Relaxed structures from a DFT study of Al on Ga's site next to interstitial N in GaN (P63mc)

They can include metastable forms and reference structures, such as a clean host or a free molecule. Learned potentials proposed many of the starting structures, and made any amorphous part.

A periodic cell (AlGa149N151, charge -1), relaxed in DD-r2SCAN (18.4% exact exchange):
301
Lattice="15.8551 0 0 -7.9275 13.7309 0 0 0 15.4707" pbc="T T T"
Ga 3.176 1.827 0
Ga 12.714 1.771 0.002
Ga 1.592 4.576 0
Ga 4.76 4.575 0.002
Ga 7.943 4.591 0.007
Al -3.147 7.325 0.03
Ga 0.017 7.323 0.011
Ga 3.16 7.323 0.003
Ga 6.285 7.329 0.01
Ga -4.762 10.01 0.001
Ga 1.579 10.071 0.002
Ga 4.737 10.075 0.006
Ga 7.875 10.139 0.011
Ga -6.335 12.807 -0.001
Ga -0.008 12.808 -0.001
Ga 3.162 12.811 -0.001
Ga 6.336 12.818 0.005
Ga 9.238 7.511 0.136
N 10.92 6.892 0.187
N 0.005 1.826 1.942
N 3.175 1.83 1.945
N 6.342 1.833 1.943
N 9.508 1.831 1.939
N 12.689 1.82 1.946
N 11.11 4.529 1.894
N -1.572 4.574 1.938
N 1.594 4.575 1.946
N 4.756 4.578 1.948
N 3.167 7.328 1.948
N -1.576 10.086 1.941
N 1.585 10.076 1.947
N -6.343 12.816 1.947
N -3.171 12.817 1.944
N 0 12.821 1.944
N 3.165 12.819 1.944
N 6.33 12.828 1.949
N 7.924 4.592 1.95
N 0.038 7.327 1.955
N 6.296 7.333 1.954
N -3.04 7.355 1.951
N -4.762 10.06 1.952
N 4.743 10.079 1.95
N 7.89 10.117 1.956
N 9.338 7.434 2.085
Ga 11.069 6.471 2.245
Ga 1.589 0.914 2.577
Ga 4.758 0.914 2.577
Ga 7.928 0.919 2.576
Ga 11.097 0.922 2.573
Ga 14.27 0.922 2.583
Ga 0.004 3.659 2.57
Ga 3.174 3.659 2.58
Ga 6.345 3.663 2.577
Ga 9.522 3.675 2.564
Ga 12.69 3.668 2.566
Ga -1.549 6.407 2.592
Ga 1.596 6.406 2.586
Ga 4.736 6.408 2.589
Ga 7.864 6.414 2.637
Ga -3.157 9.147 2.579
Ga -0.001 9.155 2.576
Ga 3.164 9.157 2.582
Ga 6.33 9.164 2.587
Ga 9.477 9.223 2.638
Ga -4.754 11.893 2.572
Ga -1.584 11.903 2.576
Ga 1.582 11.904 2.578
Ga 4.749 11.907 2.581
Ga 7.914 11.928 2.591
N 11.089 6.42 4.415
N 1.588 0.916 4.523
N 4.758 0.916 4.523
N 7.927 0.918 4.522
N 11.097 0.917 4.518
N 14.27 0.92 4.527
N 0.007 3.658 4.518
N 3.173 3.66 4.526
N 6.339 3.66 4.523
N 9.509 3.666 4.511
N 12.687 3.664 4.511
N -1.57 6.401 4.536
N 1.59 6.406 4.531
N 4.748 6.408 4.534
N -3.171 9.166 4.527
N 0.001 9.156 4.523
N 3.168 9.155 4.528
N 6.336 9.159 4.534
N -4.756 11.907 4.522
N -1.584 11.904 4.523
N 1.584 11.903 4.524
N 4.753 11.905 4.527
N 7.922 11.913 4.535
N 7.897 6.401 4.567
N 9.505 9.191 4.569
Ga 9.515 1.84 5.146
Ga 12.68 1.84 5.147
Ga -1.582 4.575 5.146
Ga 11.098 4.62 5.098
Ga -3.197 7.308 5.096
Ga 9.529 7.319 5.101
Ga 0.003 1.833 5.155
Ga 3.173 1.83 5.157
Ga 6.342 1.831 5.155
Ga 1.586 4.576 5.158
Ga 4.757 4.577 5.161
Ga 7.926 4.573 5.162
Ga 0.001 7.325 5.158
Ga 3.167 7.324 5.165
Ga 6.33 7.329 5.178
Ga -4.751 10.078 5.166
Ga -1.587 10.069 5.154
Ga 1.582 10.071 5.157
Ga 4.751 10.074 5.16
Ga 7.916 10.082 5.178
Ga -6.34 12.818 5.159
Ga -3.171 12.816 5.155
Ga -0.001 12.819 5.155
Ga 3.167 12.82 5.155
Ga 6.337 12.824 5.162
N 0.003 1.83 7.101
N 3.173 1.83 7.103
N 6.341 1.831 7.101
N 9.512 1.829 7.091
N 12.684 1.828 7.091
N -1.579 4.572 7.09
N 1.588 4.576 7.104
N 4.757 4.577 7.106
N 7.925 4.574 7.105
N 11.099 4.581 7.068
N -3.173 7.322 7.069
N 0.006 7.326 7.101
N 3.171 7.324 7.109
N 6.335 7.327 7.119
N 9.514 7.324 7.076
N -4.756 10.075 7.108
N -1.582 10.072 7.098
N 1.585 10.071 7.102
N 4.752 10.071 7.105
N 7.92 10.074 7.119
N -6.341 12.816 7.105
N -3.171 12.816 7.102
N -0.001 12.816 7.101
N 3.169 12.815 7.099
N 6.34 12.817 7.105
Ga 1.587 0.915 7.737
Ga 4.758 0.914 7.736
Ga 7.929 0.917 7.731
Ga 11.098 0.917 7.726
Ga 14.27 0.918 7.73
Ga 0 3.661 7.735
Ga 3.172 3.661 7.737
Ga 6.344 3.661 7.738
Ga 9.519 3.664 7.713
Ga 12.684 3.665 7.707
Ga -1.589 6.408 7.707
Ga 1.584 6.407 7.738
Ga 4.755 6.407 7.744
Ga 7.936 6.412 7.723
Ga 11.097 6.41 7.708
Ga -3.17 9.148 7.715
Ga 9.514 9.147 7.724
Ga -0.001 9.153 7.735
Ga 3.168 9.155 7.738
Ga 6.336 9.157 7.745
Ga -4.755 11.9 7.74
Ga -1.586 11.899 7.734
Ga 1.584 11.901 7.734
Ga 4.754 11.902 7.736
Ga 7.928 11.904 7.74
N 1.588 0.913 9.682
N 4.758 0.913 9.682
N 7.926 0.912 9.676
N 11.098 0.911 9.669
N 14.275 0.911 9.673
N 0.004 3.659 9.679
N 3.174 3.659 9.682
N 6.343 3.66 9.682
N 9.509 3.654 9.656
N 12.698 3.652 9.651
N -1.577 6.402 9.652
N 1.587 6.405 9.682
N 4.757 6.406 9.687
N 7.932 6.409 9.676
N 11.102 6.401 9.66
N 9.513 9.148 9.676
N -3.17 9.158 9.659
N 0 9.151 9.678
N 3.169 9.153 9.682
N 6.338 9.154 9.686
N -4.756 11.898 9.684
N -1.586 11.899 9.678
N 1.584 11.898 9.678
N 4.755 11.898 9.679
N 7.93 11.9 9.682
Ga 0.002 1.83 10.313
Ga 3.173 1.829 10.316
Ga 6.344 1.83 10.315
Ga 9.514 1.828 10.304
Ga 12.687 1.825 10.298
Ga -1.585 4.58 10.306
Ga 1.587 4.575 10.315
Ga 4.759 4.575 10.318
Ga 7.934 4.578 10.306
Ga 11.106 4.556 10.27
Ga -3.157 7.324 10.277
Ga -0.004 7.318 10.314
Ga 3.17 7.322 10.316
Ga 6.346 7.322 10.315
Ga 9.522 7.319 10.313
Ga -4.755 10.062 10.311
Ga -1.588 10.065 10.31
Ga 1.582 10.067 10.315
Ga 4.754 10.069 10.318
Ga 7.928 10.066 10.31
Ga -6.339 12.813 10.318
Ga -3.171 12.812 10.317
Ga -0.002 12.813 10.312
Ga 3.169 12.814 10.311
Ga 6.342 12.813 10.31
N 9.512 1.819 12.248
N 12.691 1.806 12.237
N 11.113 4.52 12.193
N -3.146 7.33 12.199
N 7.92 10.068 12.25
N 0.004 1.828 12.257
N 3.174 1.828 12.259
N 6.343 1.83 12.259
N -1.58 4.581 12.253
N 1.591 4.574 12.258
N 4.761 4.574 12.261
N 7.933 4.58 12.254
N 0 7.318 12.257
N 3.171 7.323 12.258
N 6.344 7.324 12.259
N 9.531 7.314 12.273
N -4.757 10.06 12.258
N -1.585 10.066 12.252
N 1.583 10.067 12.257
N 4.752 10.068 12.261
N -6.339 12.811 12.262
N -3.173 12.811 12.26
N -0.003 12.811 12.255
N 3.168 12.809 12.255
N 6.34 12.807 12.251
Ga 11.14 6.36 12.801
Ga 1.589 0.911 12.895
Ga 4.759 0.911 12.894
Ga 7.928 0.91 12.889
Ga 11.101 0.911 12.885
Ga 14.275 0.905 12.886
Ga 12.701 3.635 12.876
Ga 0.001 3.662 12.893
Ga 3.175 3.659 12.895
Ga 6.351 3.663 12.896
Ga 9.522 3.656 12.873
Ga -1.595 6.414 12.919
Ga 1.583 6.406 12.893
Ga 4.756 6.407 12.89
Ga 7.934 6.41 12.899
Ga -3.169 9.136 12.89
Ga -0.003 9.147 12.893
Ga 3.167 9.152 12.894
Ga 6.339 9.155 12.896
Ga 9.505 9.156 12.9
Ga -4.755 11.887 12.902
Ga -1.587 11.892 12.891
Ga 1.582 11.896 12.89
Ga 4.755 11.899 12.892
Ga 7.926 11.898 12.888
N 11.515 6.049 14.61
N 1.595 0.911 14.838
N 4.76 0.91 14.838
N 7.921 0.904 14.832
N 11.098 0.904 14.832
N 14.294 0.889 14.827
N 12.772 3.541 14.807
N 9.5 3.635 14.817
N 0.015 3.66 14.835
N 3.179 3.656 14.838
N 6.351 3.665 14.841
N 1.596 6.403 14.835
N 4.732 6.402 14.833
N 7.864 6.419 14.838
N -3.154 9.115 14.828
N 0.007 9.156 14.837
N 3.162 9.154 14.839
N 6.318 9.164 14.843
N 9.427 9.261 14.825
N -4.754 11.877 14.845
N -1.588 11.893 14.834
N 1.58 11.898 14.835
N 4.75 11.902 14.838
N 7.912 11.938 14.829
N -1.555 6.439 14.864
Ga 11.164 4.407 15.426
Ga 0.006 1.829 15.466
Ga 6.344 1.831 15.468
Ga 9.504 1.814 15.466
Ga -1.584 4.589 15.457
Ga -1.592 10.056 15.464
Ga -3.175 12.803 15.469

A periodic cell (AlGa149N151, charge +1, net moment 2 μB), relaxed in r2SCAN:
301
Lattice="15.919 0 0 -7.9595 13.7863 0 0 0 15.5531" pbc="T T T"
Ga 11.139 4.598 0.001
Ga 0.001 7.35 0
Ga 3.186 12.868 0
N 0.42 1.595 1.529
N 3.264 1.836 1.929
N 6.388 1.846 1.942
N 9.521 1.849 1.946
N -3.209 7.373 1.946
N 3.187 7.356 1.949
N -4.772 10.088 1.942
N 4.774 10.105 1.949
N -6.326 12.798 1.929
N -3.171 12.859 1.946
N 12.641 1.851 1.954
N 1.575 4.596 1.962
N 4.763 4.596 1.952
N 7.948 4.603 1.951
N 11.124 4.606 1.955
N -1.651 4.67 1.954
N -0.003 7.356 1.957
N 6.362 7.355 1.951
N 9.539 7.358 1.951
N -1.59 10.106 1.95
N 1.593 10.109 1.952
N 7.953 10.12 1.952
N 0.004 12.867 1.95
N 3.179 12.868 1.957
N 6.358 12.881 1.962
N -0.461 2.104 2.283
Ga 1.845 0.773 2.613
Ga 4.839 0.91 2.588
Ga 7.955 0.917 2.592
Ga 11.068 0.917 2.599
Ga 3.181 3.672 2.597
Ga 6.363 3.681 2.588
Ga 9.534 3.684 2.593
Ga 12.703 3.694 2.605
Ga 4.776 6.434 2.592
Ga 7.952 6.438 2.591
Ga 11.128 6.444 2.593
Ga -1.628 6.499 2.599
Ga 1.604 6.462 2.595
Ga -3.184 9.195 2.592
Ga 0.003 9.197 2.594
Ga 3.183 9.191 2.592
Ga 6.367 9.19 2.592
Ga 9.545 9.192 2.588
Ga -4.736 11.898 2.588
Ga -1.58 11.941 2.589
Ga 1.588 11.942 2.594
Ga 4.757 11.923 2.595
Ga 7.962 11.952 2.597
Ga 14.044 0.825 2.726
Ga -0.06 3.968 2.726
N 1.584 0.923 4.512
N 4.773 0.919 4.54
N 7.952 0.918 4.545
N 3.174 3.678 4.547
N 6.362 3.677 4.541
N 9.543 3.678 4.546
N 1.59 6.441 4.548
N 4.771 6.435 4.544
N 7.954 6.436 4.544
N 11.137 6.44 4.546
N -3.187 9.198 4.545
N -0.002 9.193 4.546
N 3.181 9.192 4.544
N 6.364 9.193 4.544
N 9.548 9.195 4.541
N -1.592 11.948 4.542
N 1.589 11.948 4.546
N 4.769 11.946 4.548
N -4.778 11.95 4.54
N 7.953 11.955 4.547
N 11.125 0.921 4.552
N 14.275 0.902 4.619
N -0.012 3.73 4.619
N 12.727 3.681 4.557
N -1.603 6.448 4.552
Ga -0.019 1.849 5.161
Ga 3.188 1.846 5.189
Ga 6.366 1.842 5.186
Ga 9.534 1.843 5.193
Ga 12.69 1.856 5.233
Ga -1.63 4.626 5.233
Ga 1.61 4.619 5.223
Ga 4.776 4.599 5.183
Ga 7.952 4.6 5.185
Ga 11.126 4.605 5.19
Ga -3.197 7.365 5.193
Ga -0.004 7.36 5.192
Ga 3.185 7.359 5.189
Ga 6.364 7.354 5.186
Ga 9.544 7.357 5.185
Ga -4.78 10.109 5.186
Ga -1.593 10.112 5.186
Ga 1.59 10.111 5.188
Ga 4.771 10.105 5.189
Ga 7.956 10.107 5.183
Ga 6.356 12.84 5.223
Ga -6.372 12.86 5.189
Ga -3.181 12.865 5.182
Ga -0.003 12.867 5.186
Ga 3.175 12.866 5.192
N -0.004 1.84 7.118
N 3.18 1.839 7.133
N 6.366 1.84 7.135
N 9.546 1.841 7.143
N 4.774 4.597 7.134
N 7.955 4.598 7.137
N 11.136 4.6 7.141
N -3.189 7.356 7.143
N -0.002 7.354 7.142
N 3.182 7.355 7.14
N 6.364 7.354 7.137
N 9.547 7.355 7.137
N -4.779 10.11 7.135
N -1.593 10.11 7.137
N 1.591 10.11 7.139
N 4.773 10.11 7.14
N 7.957 10.11 7.134
N -6.37 12.87 7.133
N -3.183 12.867 7.131
N -0.001 12.868 7.137
N 3.182 12.868 7.142
N 12.722 1.846 7.168
N -1.605 4.603 7.168
N 1.594 4.602 7.159
N 6.363 12.862 7.159
Ga 1.586 0.922 7.772
Ga 4.778 0.917 7.769
Ga 7.955 0.919 7.779
Ga 11.13 0.916 7.791
Ga 14.324 0.921 7.777
Ga -0.004 3.678 7.777
Ga 3.189 3.679 7.779
Ga 6.366 3.678 7.776
Ga 9.544 3.679 7.781
Ga 12.72 3.685 7.799
Ga -1.596 6.446 7.791
Ga 1.591 6.443 7.788
Ga 4.774 6.435 7.778
Ga 7.956 6.435 7.777
Ga 11.137 6.438 7.781
Ga -3.186 9.194 7.779
Ga -0.001 9.194 7.779
Ga 3.182 9.192 7.781
Ga 6.365 9.191 7.778
Ga 9.549 9.191 7.776
Ga -4.773 11.947 7.769
Ga -1.591 11.947 7.775
Ga 1.589 11.947 7.779
Ga 4.767 11.944 7.788
Ga 7.959 11.942 7.779
N 1.593 0.918 9.726
N 4.782 0.916 9.718
N 7.961 0.918 9.729
N 11.14 0.917 9.739
N 14.328 0.92 9.732
N -0.001 3.675 9.732
N 3.187 3.68 9.726
N 6.367 3.677 9.728
N 9.55 3.677 9.733
N 12.73 3.679 9.744
N -1.592 6.437 9.739
N 1.592 6.437 9.736
N 4.775 6.434 9.73
N 7.958 6.434 9.729
N 11.142 6.434 9.733
N -3.182 9.19 9.729
N 0.001 9.19 9.731
N 3.184 9.19 9.733
N 6.366 9.191 9.73
N 9.551 9.19 9.728
N -4.77 11.944 9.718
N -1.589 11.946 9.726
N 1.593 11.947 9.731
N 4.773 11.946 9.736
N 7.958 11.943 9.726
Ga 3.197 1.841 10.345
Ga -6.364 12.854 10.345
Ga 0.001 1.837 10.365
Ga 6.371 1.839 10.363
Ga 9.549 1.84 10.372
Ga 12.731 1.839 10.367
Ga -1.595 4.599 10.367
Ga 1.595 4.597 10.361
Ga 4.779 4.597 10.368
Ga 7.958 4.597 10.369
Ga 11.137 4.599 10.376
Ga -3.186 7.354 10.372
Ga 0.001 7.356 10.374
Ga 3.185 7.354 10.373
Ga 6.367 7.353 10.369
Ga 9.549 7.353 10.369
Ga -4.775 10.106 10.363
Ga -1.59 10.109 10.367
Ga 1.592 10.11 10.37
Ga 4.775 10.108 10.373
Ga 7.959 10.106 10.368
Ga -3.18 12.864 10.359
Ga 0.001 12.866 10.367
Ga 3.181 12.865 10.374
Ga 6.367 12.863 10.361
N 0.011 1.832 12.332
N 3.212 1.844 12.292
N 6.378 1.839 12.315
N 9.555 1.839 12.324
N 12.734 1.839 12.322
N -1.594 4.596 12.322
N 1.598 4.597 12.317
N 4.778 4.596 12.321
N 7.96 4.596 12.322
N 11.144 4.595 12.328
N -3.183 7.349 12.324
N 0.003 7.35 12.327
N 3.185 7.352 12.326
N 6.368 7.352 12.322
N 9.551 7.351 12.322
N -4.772 10.1 12.315
N -1.588 10.106 12.319
N 1.594 10.108 12.323
N 4.777 10.109 12.326
N 7.96 10.107 12.321
N -6.359 12.839 12.292
N -3.177 12.863 12.311
N 0.005 12.865 12.319
N 3.187 12.866 12.327
N 6.37 12.861 12.317
Ga 1.643 0.889 12.877
Ga 4.793 0.913 12.945
Ga 14.313 0.907 12.931
Ga 0.003 3.694 12.931
Ga -4.762 11.935 12.945
Ga 7.965 0.916 12.956
Ga 11.141 0.917 12.96
Ga 3.19 3.675 12.951
Ga 6.37 3.676 12.957
Ga 9.55 3.677 12.962
Ga 12.733 3.677 12.962
Ga -1.591 6.436 12.96
Ga 1.595 6.434 12.962
Ga 4.778 6.433 12.96
Ga 7.959 6.433 12.959
Ga 11.142 6.434 12.962
Ga -3.179 9.187 12.956
Ga 0.003 9.19 12.961
Ga 3.185 9.19 12.961
Ga 6.369 9.188 12.96
Ga 9.553 9.188 12.957
Ga -1.585 11.944 12.955
Ga 1.594 11.946 12.961
Ga 4.777 11.945 12.962
Ga 7.963 11.943 12.951
N 1.642 0.89 14.81
N 4.796 0.91 14.899
N 7.969 0.915 14.908
N 11.154 0.919 14.914
N 14.367 0.939 14.905
N 0.002 3.631 14.905
N 3.181 3.67 14.912
N 6.367 3.676 14.911
N 9.551 3.677 14.915
N 12.737 3.675 14.921
N -1.587 6.423 14.914
N 1.59 6.419 14.92
N 4.776 6.431 14.914
N 7.958 6.434 14.912
N 11.142 6.433 14.915
N -3.176 9.184 14.908
N 0.005 9.185 14.915
N 3.186 9.189 14.915
N 6.37 9.192 14.914
N 9.551 9.192 14.911
N -4.758 11.935 14.899
N -1.581 11.942 14.909
N 1.599 11.946 14.915
N 4.787 11.957 14.92
N 7.963 11.953 14.912
Al 0.076 1.794 15.223
Ga 3.206 1.826 15.516
Ga 6.381 1.837 15.542
Ga 9.554 1.84 15.546
Ga 12.745 1.839 15.547
Ga -1.588 4.586 15.547
Ga 1.584 4.578 15.549
Ga 4.776 4.594 15.55
Ga -3.184 7.349 15.546
Ga 3.185 7.349 15.548
Ga -4.769 10.099 15.542
Ga -1.587 10.105 15.549
Ga 4.779 10.111 15.548
Ga 7.961 10.111 15.55
Ga -6.346 12.854 15.516
Ga -3.171 12.859 15.541
Ga 0.006 12.865 15.549
Ga 6.378 12.883 15.549
Ga 7.957 4.598 15.55
Ga 6.367 7.353 15.551
Ga 9.548 7.353 15.55
Ga 1.595 10.108 15.551

A periodic cell (AlGa149N151, net moment 1 μB), relaxed in r2SCAN:
301
Lattice="15.919 0 0 -7.9595 13.7863 0 0 0 15.5531" pbc="T T T"
Ga 12.764 1.84 0.012
Ga 4.767 4.589 -0.001
Ga 7.954 4.596 -0.001
Ga 11.139 4.597 0
Ga 6.363 7.353 -0.001
Ga 7.96 10.116 0
Ga 3.19 12.875 0
N 0.647 1.751 1.599
N 3.305 1.819 1.946
N 6.4 1.844 1.945
N 9.519 1.849 1.948
N -0.628 2.156 1.863
N -1.684 4.712 1.949
N -3.216 7.385 1.947
N -4.773 10.092 1.945
N -6.32 12.8 1.941
N 12.609 1.854 1.961
N 1.561 4.597 1.958
N 4.757 4.594 1.953
N 7.942 4.604 1.952
N 11.111 4.614 1.952
N -0.005 7.363 1.954
N 3.181 7.356 1.951
N 6.358 7.357 1.952
N 9.534 7.362 1.952
N -1.588 10.106 1.951
N 1.595 10.11 1.952
N 4.775 10.114 1.951
N 7.951 10.122 1.954
N -3.163 12.853 1.951
N 0.007 12.865 1.953
N 3.179 12.867 1.957
N 6.367 12.896 1.963
Ga 4.851 0.905 2.594
Ga 7.961 0.917 2.593
Ga 11.073 0.918 2.601
Ga 3.167 3.653 2.582
Ga 6.356 3.678 2.587
Ga 9.53 3.683 2.59
Ga 12.696 3.695 2.588
Ga -0.106 3.868 2.627
Ga 1.591 6.446 2.589
Ga 4.769 6.431 2.589
Ga 7.948 6.439 2.59
Ga 11.126 6.447 2.59
Ga -1.63 6.508 2.599
Ga -3.187 9.201 2.592
Ga 0.005 9.197 2.592
Ga 3.185 9.193 2.59
Ga 6.365 9.194 2.59
Ga 9.543 9.197 2.588
Ga -4.74 11.905 2.589
Ga -1.576 11.939 2.591
Ga 1.593 11.943 2.593
Ga 4.772 11.946 2.591
Ga 7.966 11.964 2.593
Ga 1.83 0.789 2.656
Ga 14.128 0.905 2.675
N 4.786 0.913 4.549
N 7.957 0.916 4.548
N -0.014 3.692 4.549
N 3.175 3.67 4.54
N 6.361 3.675 4.542
N 9.542 3.677 4.546
N 12.724 3.68 4.547
N 1.587 6.435 4.544
N 4.77 6.433 4.543
N 7.953 6.436 4.545
N 11.137 6.439 4.545
N -3.184 9.195 4.547
N 0.001 9.192 4.546
N 3.182 9.19 4.544
N 6.364 9.191 4.544
N 9.549 9.194 4.543
N -4.77 11.944 4.546
N -1.587 11.945 4.545
N 1.591 11.946 4.547
N 4.771 11.946 4.546
N 7.957 11.951 4.548
N 1.604 0.906 4.562
N 11.125 0.917 4.556
N 14.294 0.906 4.594
N -1.6 6.448 4.553
Ga -0.011 1.838 5.156
Ga 3.2 1.841 5.195
Ga 6.371 1.839 5.189
Ga 9.54 1.842 5.193
Ga 12.705 1.849 5.208
Ga -1.616 4.609 5.196
Ga 1.593 4.599 5.184
Ga 4.77 4.595 5.177
Ga 7.951 4.598 5.183
Ga 11.13 4.602 5.184
Ga -3.194 7.36 5.191
Ga -0.003 7.357 5.187
Ga 3.181 7.353 5.184
Ga 6.362 7.353 5.183
Ga 9.544 7.355 5.184
Ga -4.777 10.106 5.187
Ga -1.591 10.109 5.187
Ga 1.591 10.109 5.186
Ga 4.772 10.108 5.185
Ga 7.956 10.108 5.182
Ga -6.366 12.848 5.2
Ga -3.177 12.862 5.186
Ga 0.001 12.866 5.187
Ga 3.179 12.866 5.19
Ga 6.361 12.851 5.204
N -0.001 1.838 7.116
N 3.187 1.838 7.14
N 6.369 1.84 7.14
N 9.547 1.84 7.144
N -1.6 4.598 7.142
N 1.59 4.596 7.134
N 4.773 4.596 7.131
N 7.955 4.597 7.137
N 11.137 4.598 7.138
N -3.189 7.354 7.142
N -0.002 7.353 7.139
N 3.182 7.353 7.136
N 6.364 7.353 7.137
N 9.547 7.353 7.137
N -4.778 10.107 7.138
N -1.592 10.108 7.139
N 1.592 10.109 7.139
N 4.773 10.109 7.138
N 7.957 10.107 7.135
N -6.368 12.861 7.144
N -3.181 12.864 7.137
N 0.001 12.867 7.14
N 3.183 12.867 7.142
N 6.365 12.861 7.149
N 12.725 1.843 7.152
Ga 1.589 0.919 7.767
Ga 4.78 0.916 7.775
Ga 7.958 0.918 7.781
Ga 11.137 0.918 7.785
Ga 14.325 0.92 7.768
Ga -0.003 3.676 7.767
Ga 3.184 3.679 7.772
Ga 6.364 3.678 7.777
Ga 9.546 3.679 7.78
Ga 12.726 3.681 7.783
Ga -1.595 6.438 7.779
Ga 1.59 6.435 7.776
Ga 4.773 6.433 7.775
Ga 7.955 6.434 7.777
Ga 11.138 6.435 7.779
Ga -3.185 9.191 7.779
Ga 0 9.191 7.779
Ga 3.183 9.19 7.779
Ga 6.365 9.19 7.777
Ga 9.548 9.19 7.777
Ga -4.771 11.944 7.776
Ga -1.589 11.946 7.778
Ga 1.592 11.947 7.78
Ga 4.771 11.945 7.784
Ga 7.957 11.941 7.779
N 1.593 0.917 9.718
N 4.782 0.916 9.723
N 7.961 0.918 9.732
N 11.142 0.918 9.735
N 14.327 0.919 9.721
N -0.001 3.679 9.719
N 3.185 3.679 9.72
N 6.366 3.677 9.729
N 9.55 3.677 9.732
N 12.732 3.678 9.732
N -1.593 6.436 9.729
N 1.592 6.435 9.726
N 4.774 6.433 9.729
N 7.957 6.434 9.729
N 11.141 6.434 9.731
N -3.183 9.19 9.73
N 0.001 9.191 9.73
N 3.184 9.191 9.731
N 6.366 9.19 9.73
N 9.55 9.19 9.729
N -4.77 11.944 9.723
N -1.589 11.946 9.729
N 1.594 11.948 9.732
N 4.774 11.947 9.733
N 7.957 11.943 9.726
Ga -6.366 12.859 10.349
Ga 0 1.839 10.355
Ga 3.19 1.84 10.35
Ga 6.369 1.838 10.368
Ga 9.552 1.839 10.372
Ga 12.736 1.839 10.367
Ga -1.594 4.597 10.363
Ga 1.593 4.596 10.359
Ga 4.774 4.595 10.369
Ga 7.957 4.596 10.37
Ga 11.141 4.596 10.373
Ga -3.185 7.353 10.369
Ga 0 7.353 10.369
Ga 3.183 7.352 10.37
Ga 6.365 7.352 10.369
Ga 9.549 7.353 10.37
Ga -4.776 10.108 10.368
Ga -1.591 10.109 10.369
Ga 1.593 10.11 10.371
Ga 4.776 10.11 10.372
Ga 7.958 10.108 10.37
Ga -3.181 12.865 10.365
Ga 0.002 12.866 10.37
Ga 3.184 12.867 10.374
Ga 6.368 12.867 10.364
N 0.006 1.841 12.302
N 3.2 1.842 12.295
N 6.373 1.838 12.319
N 9.556 1.839 12.323
N 12.74 1.839 12.319
N -1.596 4.599 12.313
N 1.598 4.599 12.31
N 4.774 4.595 12.322
N 7.958 4.596 12.322
N 11.143 4.595 12.325
N -3.185 7.352 12.32
N 0.002 7.352 12.32
N 3.184 7.354 12.323
N 6.365 7.353 12.322
N 9.55 7.352 12.322
N -4.774 10.105 12.319
N -1.589 10.109 12.32
N 1.594 10.111 12.323
N 4.777 10.113 12.325
N 7.959 10.108 12.322
N -6.363 12.847 12.292
N -3.179 12.865 12.315
N 0.004 12.866 12.321
N 3.188 12.868 12.325
N 6.371 12.866 12.316
Ga 1.613 0.903 12.901
Ga 0.002 3.688 12.935
Ga 4.781 0.917 12.954
Ga 7.964 0.918 12.959
Ga 11.149 0.921 12.964
Ga 14.333 0.918 12.95
Ga 3.182 3.671 12.958
Ga 6.366 3.676 12.96
Ga 9.55 3.677 12.962
Ga 12.737 3.676 12.964
Ga -1.592 6.435 12.959
Ga 1.593 6.433 12.961
Ga 4.774 6.432 12.961
Ga 7.957 6.434 12.961
Ga 11.142 6.434 12.961
Ga -3.182 9.19 12.957
Ga 0.002 9.19 12.96
Ga 3.186 9.192 12.962
Ga 6.368 9.191 12.962
Ga 9.551 9.191 12.96
Ga -4.771 11.945 12.952
Ga -1.588 11.947 12.959
Ga 1.596 11.949 12.962
Ga 7.963 11.949 12.956
Ga 4.781 11.952 12.964
N 1.595 0.906 14.817
N 4.782 0.915 14.904
N 7.966 0.918 14.909
N 11.158 0.924 14.914
N 14.38 0.944 14.902
N -0.003 3.673 14.881
N 3.176 3.667 14.915
N 6.363 3.676 14.913
N 9.548 3.678 14.914
N 12.734 3.677 14.918
N -1.594 6.437 14.909
N 1.59 6.429 14.916
N 4.773 6.43 14.914
N 7.955 6.435 14.913
N 11.14 6.436 14.913
N -3.181 9.193 14.908
N 0.004 9.191 14.913
N 3.188 9.194 14.915
N 6.368 9.193 14.915
N 9.55 9.193 14.913
N -4.767 11.945 14.904
N -1.584 11.946 14.911
N 1.599 11.95 14.915
N 4.789 11.962 14.92
N 7.963 11.952 14.914
Al 0.042 1.873 15.409
Ga 3.168 1.817 15.54
Ga 6.37 1.836 15.545
Ga 9.557 1.839 15.549
Ga 1.579 4.582 15.548
Ga -3.187 7.356 15.548
Ga 3.182 7.352 15.549
Ga -4.774 10.11 15.545
Ga -1.589 10.109 15.549
Ga -6.358 12.882 15.528
Ga -3.177 12.865 15.546
Ga 6.384 12.897 15.55
Ga -1.592 4.592 15.551
Ga -0.003 7.352 15.55
Ga 9.547 7.355 15.551
Ga 1.595 10.111 15.551
Ga 4.78 10.118 15.55
Ga 0.006 12.868 15.55
